First-principles data

* GaNb4ScSi3 in #2, temperature: 1600: PET-MAD mean CLTE, 300 K to 1600 K (MD, universal potential) 9.6 10⁻⁶/K, largest minus smallest linear CTE along the crystallographic axes (300 to 1600 K, molecular dynamics with a foundation potential) 1.3 10⁻⁶/K